- orthorhombic Y$_{2}$GaAlN$_{4}$ (yttrium gallium aluminum nitride) (Cmmm, #65): AM05 (remark: doubtful: it includes the strain energy of another functional's geometry) energy relative to the P2/m order 118.1 meV/atom